crystal, symmetry, system, functional, remark, surface energy [J/m²]
tetragonal Ti2CoZn, "P4/mmm, tetragonal", "(110) slab, d_slab = 4.2 Å", DFT-r2SCAN, -, 1.86
cubic PtAg3, "Pm-3m, cubic", "(311) slab, d_slab = 3.6 Å", EAM (force field), -, 1.53
TiTaB3, Cmcm, "(001) surface, 7.7 Å film", MACE-MPA-0 (machine-learned potential), -, 3.55
orthorhombic CdZn4Se3Te2, "Imm2, orthorhombic", "(010) slab, d_slab = 6.3 Å", vdW-DF-C09, doubtful: it includes the strain energy of another functional's geometry, 0.53
monoclinic RuCo2Ni3Al6, "P2/m, monoclinic", "(100) slab, d_slab = 18.1 Å", DFT-PBEsol, -, 2.18
orthorhombic IrAsTe, "Pmn21, orthorhombic", "(100) slab, d_slab = 9.8 Å", DFT-r2SCAN, -, 1.40
tetragonal MoCu, "P4/mmm, tetragonal", "(110) slab, d_slab = 9.1 Å", PET-OMAD-S (machine-learned potential), -, 2.51
orthorhombic Ti3Pt3Ge2Si, "Imm2, orthorhombic", "(100) slab, d_slab = 6.2 Å", DFT-r2SCAN, -, 2.18
RuPdZnGa, F-43m, "(110) surface, 8.5 Å film", DFT-r2SCAN, -, 1.73
Pt8Ag, P-31m, "(0001) surface, 13.6 Å film", SevenNet-l3i5 (machine-learned potential), -, 1.32
Ta3W2Mo2, P-1, "(010) surface, 11.9 Å film", PET-MAD-S 1.6 (machine-learned potential), doubtful: a label or description may not fit the structure that was computed, 3.42
Bi2InO4F, C2/m, "(010) surface, 6.8 Å film", r²SCAN+D3(BJ), -, 0.99
tetragonal Ta2Ni3, "P4/nmm, tetragonal", "(110) slab, d_slab = 8.9 Å", DFT-r2SCAN, -, 2.41
trigonal CaCu2As2, "P-3m1, trigonal", "(11-20) slab, d_slab = 6.0 Å", PET-OMAD-S (machine-learned potential), -, 0.76
trigonal ScTlGeBr6, "P312, trigonal", "(11-20) slab, d_slab = 10.5 Å", DFT-HSE06, -, 0.12
tetragonal YbAu2, "I4/mmm, tetragonal", "(110) slab, d_slab = 7.8 Å", DFT-HSE06, doubtful: it includes the strain energy of another functional's geometry, 0.56
rhombohedral Ag5Al2, "R-3m, rhombohedral", "(0001) slab, d_slab = 15.8 Å", DFT-r2SCAN, -, 0.93
monoclinic Ba2CuP2O8, "C2/m, monoclinic", "(001) slab, d_slab = 19.8 Å", DFT-PBEsol, not the ground state, 0.33
rhombohedral NaCd4P3, "R-3m, rhombohedral", "(11-20) slab, d_slab = 6.5 Å", r²SCAN+D3(BJ)+SOC, doubtful: it includes the strain energy of another functional's geometry, 0.82
SrZnGa2Sn, Imm2, "(100) surface, 4.5 Å film", HISS, doubtful: it includes the strain energy of another functional's geometry, 0.67
monoclinic strontium tellurate (SrTeO4), "P2/c, monoclinic", "(001) slab, d_slab = 10.6 Å", DFT-r2SCAN, -, 0.71
tetragonal ordered Ta0.375Nb0.625, "P4/mmm, tetragonal", "(110) slab, d_slab = 6.9 Å", DFT-r2SCAN, -, 2.33
tetragonal RuFe2Al3, "P4/mmm, tetragonal", "(110) slab, d_slab = 4.1 Å", PBEsol+SOC, -, 2.18
orthorhombic YIrZn, "Cmcm, orthorhombic", "(100) slab, d_slab = 8.3 Å", r²SCAN-L, doubtful: it includes the strain energy of another functional's geometry, 1.38
hexagonal SrAu2In, "P63/mmc, hexagonal", "(10-10) slab, d_slab = 8.3 Å", DFT-HSE06, doubtful: it includes the strain energy of another functional's geometry, 0.84
tetragonal Zr2FeIn, "P4/mmm, tetragonal", "(110) slab, d_slab = 8.9 Å", DFT-HSE06, doubtful: it includes the strain energy of another functional's geometry, 1.52
tetragonal ScZrN2, "P4/mmm, tetragonal", "(110) slab, d_slab = 6.8 Å", DFT-HSE06, doubtful: it includes the strain energy of another functional's geometry, 1.50
orthorhombic AuCu2Zn, "Pmmm, orthorhombic", "(110) slab, d_slab = 4.4 Å", PET-OMat-S (machine-learned potential), -, 0.93
SrMgCu2Ga2, P-3m1, "(11-20) surface, 4.3 Å film", DFT-PBEsol, -, 1.01
orthorhombic Nb2TiVO8, "Cmmm, orthorhombic", "(010) slab, d_slab = 10.0 Å", DFT-HSE06, doubtful: it includes the strain energy of another functional's geometry, 0.38
rhombohedral LaAgAl4Ge2, "R-3m, rhombohedral", "(10-10) slab, d_slab = 4.9 Å", DFT-HSE06, doubtful: it includes the strain energy of another functional's geometry, 1.10
tetragonal NiBi4, "P4/nbm, tetragonal", "(100) slab, d_slab = 9.7 Å", DFT-PBEsol, -, 0.48